The reaction Hf(MeCp)2Me(OMe) → Hf(MeCp)2(OMe)* + Me* (Hf(MeCp)2Me(OMe) = methoxo(methyl)bis(methylcyclopentadienyl)hafnium) at a full inhibitor layer of trimethoxy(propyl)silane (bound by Si(nPr)(OMe)3 → SiC5H13O2* + CH2O* + ½ H2; 2.0 per nm²) on W(110) (clean surface) (1.48 nm² supercell) was studied in r2SCAN+rVV10 (remark: an unconfirmed saddle; the inhibitors move aside, over an unknown barrier), where its reacting Hf–C bond distance at the saddle point equals 3.13 Å and its reacting C–W bond distance at the saddle point equals 3.89 Å.